DFT results

[r2SCAN+rVV10] vacuum-separated HfO₂ (101) slab containing 6 cation planes and constructed from the non-centrosymmetric orthorhombic structure (space group Pca2_1), polar axis [001], coverage of 3 H₂O per 36 Å² on each face, with 1 H⁺ per 36 Å² shifted from the positive face to the negative face (remark: the same calculation in HSE06 missed its lab check; sensitive to the arrangement of H; the k-mesh can miss a band edge): ionisation potential from the bulk valence band maximum at the positively polarised face = 5.39 eV, ionisation potential from the bulk valence band maximum at the negatively polarised face = 5.57 eV
[r2SCAN] amorphous phase of InGaZnO₄ (3 K/ps quench), O atom (bonded to 2 In, 1 Ga and 1 Zn; 3.05 Å from the defect) at an O vacancy (charge 0; the missing O was bonded to 2 In and 1 Zn; nearest metals Zn at 1.6 Å, In at 1.9 Å, In at 1.9 Å, Ga at 3.3 Å and Zn at 3.6 Å) (remark: not checked against measurements; a learned potential made the glass; with the core hole its sign may differ): initial-state chemical shift of the O 1s binding energy from its mean in the defect-free film = 0.48 eV, defect-induced initial-state shift in the O 1s binding energy of the same atom = 0.06 eV
[PBE0-D3(BJ)] gas-phase reaction Co(iPr-amd)2 + HF → CoF(iPr-amd) + HiPr-amd, iPr-amd: N,N'-diisopropylacetamidinato (remark: not checked against measurements; the saddle lies below the separated products; the reactants first form a complex; the barrier from the reactants' complex may be much higher): HTS − ΣH(separated reactants) at 298 K, one step = -44.8 kJ/mol, activation entropy at 298 K and 1 bar for a single step, relative to separated reactants = -162 J/(mol K)
[r2SCAN ΔSCF on r2SCAN+rVV10 geometries] bare Ru(0001) slab, Cl atom (bonded to Si) of intact adsorbed Si(nPr)Cl3, 0.99 nm⁻² coverage (remark: not checked against measurements; at best metastable, as a reacted form is lower): initial-state part of the Cl 2p3/2 shift (relative to Cl bonded to Si in gaseous Si(nPr)Cl3, after adding the adsorbate-free surface's work function) = 1.32 eV
[rev-vdW-DF2] substitutional Br on the Rh site 0.5 Å below the Si-terminated (011) surface of MnP-type RhSi, c > a > b cell setting, Br does not stay on the site when relaxed (remark: this method missed its lab check on pure metals; metastable, as the impurity lies lower away from the site; reference state: a whole plane shifted sideways, so it may depend on the slab's size; reference state: metastable, as a structure with a displaced host atom lies lower): E_seg (vs. equivalent site 3.3 Å deep, negative when this site is preferred) = -3.85 eV
[LDA] tetragonal P42/nmc ZrO₂ with La substituting 6.25% of the cation sites and charge-compensating vacancies on 1.56% of the O sites, epitaxially strained to the (111) plane of the polar phase at +2% biaxial strain, in its own lowest-energy orientation, single Zr₃₀La₂O₆₃ SQS (remark: not checked against measurements; the tetragonal cell is distorted, and is tetragonal only on average): calculated energy gap (counting any defect levels) = 3.8 eV
[rev-vdW-DF2] Hf2Al (I4/mcm): ω_max (no LO–TO splitting) = 421 cm⁻¹, zero-point vibrational energy (ZPVE) = 0.031 eV atom⁻¹, vibrational contribution to the molar entropy at 298 K, per mole of formula units = 108.8 J/(mol K)
[rev-vdW-DF2] AlCp adsorbed on Al/Ir-terminated IrAl(110): vibrational zero-point energy change accompanying adsorption = 0.05 eV, q_ads (Bader) = 1.20 e, adsorbate-induced work function change, one adsorbate per 1.02 nm² = -0.83 eV, highest harmonic wavenumber of the adsorbate = 3158 cm⁻¹
[PBE0-D3(BJ) on r2SCAN+rVV10 geometries] PSG with a 1:8 P:Si atomic ratio (modeled as Si₃₂P₄O₇₄), one Ar atom (remark: not checked against measurements; the glass is a bond-switching model): E_sol (most stable site, vs. free gas, < 0 if bound, median of 5 cells) = -0.20 eV
[r2SCAN] α-quartz SiO2 (P3221), N on O's site next to interstitial Na, charge 0 (remark: such values missed their lab check): initial-state O 1s core-level binding energy shift relative to the pristine crystal for an atom 2.2 Å from the defect center = -0.16 eV, initial-state O 1s core-level binding energy shift relative to the pristine crystal for an atom 2.8 Å from the defect center = 0.53 eV, O 1s BE shift vs. the defect-free crystal in the initial-state approximation (single atom 2.9 Å from the defect centre, 3rd highest in value of 3 environments at this distance) = -0.61 eV, oxygen 1s initial-state chemical shift in binding energy, referenced to the perfect lattice, for the atom with the 2nd highest value among 3 distinct kinds lying 2.9 Å from the centre of the defect = -0.54 eV, initial-state O 1s core-level binding-energy shift relative to the perfect crystal (single atom 2.9 Å from the defect center, highest value among 3 inequivalent sites at that distance) = 0.55 eV, initial-state O 1s core-level binding energy shift relative to the pristine crystal for an atom 3.1 Å from the defect center = -0.44 eV
[HSE06//r2SCAN+rVV10] lone Pd ad-atom directly on GaN(10-10), with no layer in between (remark: the same calculation in r2SCAN+rVV10 missed its lab check on barriers): hopping barrier along the easiest diffusion direction = 0.515 eV, hopping diffusion barrier along the second easiest direction = 0.702 eV
[ωB97M-V//ωB97X-D3(BJ)] the gas-phase dissociation SnH3Me → SnH2Me + H (remark: not checked against measurements): 0 K bond dissociation energy = 3.23 eV